DFT results

r2SCAN meta-GGA predicts that Cu$_{2}$ScY (space group Amm2) has a partial DOS of Y 4d states at E$_{F}$ per eV and Y atom of 1.15, a partial DOS of Sc 3d states at E$_{F}$ per eV and Sc atom of 1.21 and a partial DOS of Cu 3d states at E$_{F}$ per eV and Cu atom of 0.072.